compound, case, theory, remark, result
initially clean Pd(110) after adsorption of 2.3 Cl atoms per nm², "reaction Cl(g) → Cl(surface), surface area of 0.86 nm² per cell", rev-vdW-DF2//r²SCAN+rVV10, r2SCAN+rVV10 missed its lab check; its electronic state is in doubt; r2SCAN+rVV10's magnetism here may be an artefact, average reaction energy from zero to this coverage -3.36 eV
initially bare a-HfO₂ after replacement of 5.0 O/nm² with Cl (2 Cl per O replaced), "reaction O(surface) + Cl2(g) → 2 Cl(surface) + 1/2 O2(g), surface area of 1.20 nm² per cell", HSE06//r²SCAN+rVV10, "not checked against measurements; a rebuilt layer, which a real surface needn't reach; one patch of a glass that a learned potential made", average reaction energy from zero to this coverage -0.50 eV
AlN(10-10) (initially clean) + 1.1 HCl(ads) per nm², "reaction HCl(g) → HCl(surface, split or whole), surface area of 0.93 nm² per cell", rev-vdW-DF2//r²SCAN+rVV10, not checked against measurements, average reaction energy from zero to this coverage -3.23 eV
initially clean Al(111) after adsorption of 7.3 O atoms per nm², "reaction O(g) → O(surface), surface area of 0.83 nm² per cell", RPBE//r²SCAN+rVV10, r2SCAN+rVV10 missed its lab check, average reaction energy from zero to this coverage -7.01 eV
"initially bare NiAl(110), after adsorbing 8.7 S per nm²", "reaction 1/2 S2(g) → S(surface), 0.92 nm² cell", r²SCAN+rVV10, "this method missed its lab check; a rebuilt layer, which a real surface needn't reach", average reaction energy from zero to this coverage -2.25 eV; interval-averaged reaction energy (coverage from 4.3/nm² to the current coverage) -1.88 eV
"β-Si₃N₄(0001) with 6.0 NH₂ per nm² and 6.0 NH per nm², after exchanging 4.0 NH₂ per nm² for F", "reaction NH2(surface) + HF(g) → F(surface) + NH3(g), surface area of 1.50 nm² per cell", HSE06//r²SCAN+rVV10, not checked against measurements, average reaction energy from zero to this coverage -1.07 eV; interval-averaged reaction energy (coverage from 2.0/nm² to the current coverage) -1.03 eV
"hydroxylated α-Al₂O₃(0001) with 15.3 × 10¹⁴ bridging OH cm⁻², after replacing 10.2 × 10¹⁴ OH cm⁻² by Cl", "reaction OH(surface) + HCl(g) → Cl(surface) + H2O(g), surface area of 1.37 nm² per cell", RPBE//r²SCAN+rVV10, "not checked against measurements; a rebuilt layer, which a real surface needn't reach", average reaction energy from zero to this coverage 0.05 eV; interval-averaged reaction energy (coverage from 5.1/nm² to the current coverage) 0.08 eV
"initially bare CoSi2(111), ending in a Si-Co-Si trilayer, after adsorbing 0.9 H per nm²", "reaction 1/2 H2(g) → H(surface), surface area of 1.10 nm² per cell", r²SCAN+rVV10, not checked against measurements, average reaction energy from zero to this coverage -0.61 eV